{"compound": "aluminium monoxycarbide (Al2CO)", "space_group": "P-4m2", "method": "B3LYP", "theoretical band-gap energy [eV]": 2.6}